{"compound": "Nb4C2SiSn", "space_group": "P-6m2", "system": "neutral Nb-on-Si antisite, 32-atom cell", "method": "PBEsol", "average DOS within approximately ±0.4 eV of the Fermi level [states/eV per atom]": 0.510}
{"compound": "Ag3Mg4", "space_group": "R-3", "system": "Vac_Mg⁰ defect (next to 6 Ag and 8 Mg), 28-atom supercell", "method": "LAK", "average DOS within approximately ±0.4 eV of the Fermi level [states/eV per atom]": 0.299}
{"compound": "InAgZr2", "space_group": "I4/mmm", "system": "Ga_In defect, 1/8 substitution", "method": "mBEEF", "average DOS within approximately ±0.4 eV of the Fermi level [states/eV per atom]": 0.914}
{"compound": "IrLaCa2Sr", "space_group": "P2/m", "system": "Rh_Ir defect, 1/6 substitution", "method": "r²SCAN+rVV10", "average DOS within approximately ±0.4 eV of the Fermi level [states/eV per atom]": 0.712}
{"compound": "Au2Mg2Ba", "space_group": "I4/mmm", "system": "Au_i⁰ defect, 25-atom supercell", "method": "HSE12", "average DOS within approximately ±0.4 eV of the Fermi level [states/eV per atom]": 0.411}
{"compound": "TiPd6Bi", "space_group": "P4/mmm", "system": "neutral Ti-on-Bi antisite, 32-atom cell", "method": "v2-sregTM", "average DOS within approximately ±0.4 eV of the Fermi level [states/eV per atom]": 0.471}
{"compound": "Ga2Hf5C3", "space_group": "C2/m", "system": "Vac_Ga⁰ defect, 30-atom supercell", "method": "r²SCAN+D3(BJ)", "average DOS within approximately ±0.4 eV of the Fermi level [states/eV per atom]": 0.319}
{"compound": "Ni3Cu2Ti", "space_group": "Imm2", "method": "LDA", "average DOS within approximately ±0.4 eV of the Fermi level [states/eV per atom]": 0.691, "excess enthalpy over a mechanical mixture of F-43m TiCu5 and F-43m TiNi5 [meV/atom]": 0.283}